We ran r²SCAN on LiCr2Be3 (P63/mmc) and found that its magnetic moment per atom is 0.00 μB per atom.

When Cr₃ReO₈ (Cmmm, orthorhombic) is calculated with r²SCAN, the magnetic moment per atom is 0.75 μB per atom.